First-principles data

an O vacancy with added F near the interface of orthorhombic Hf0.5Zr0.5O2(100) on amorphous SiO2, 0.7 Å into the orthorhombic Hf0.5Zr0.5O2 from interface 1 by HISS (remark: one site in one model; shallow levels aren't counted) -> q_stable at E_F = E_VBM of orthorhombic Hf₀.₅Zr₀.₅O₂ 1 e, thermodynamically stable charge state at E_F = E_CBM of orthorhombic Hf₀.₅Zr₀.₅O₂ 0.00 e